Computed values

| Crystal | System | Method | Remark | Segregation energy from the same sort of site in bulk MoSi2 (negative if bound) (most stable site) [eV] |
|---|---|---|---|---|
| Si-site Zn in the (112)[1-10] symmetric tilt GB of MoSi2 (C11b) | 1.22 solute atoms per nm² | DFT-r2SCAN | not checked against measurements | -0.26 |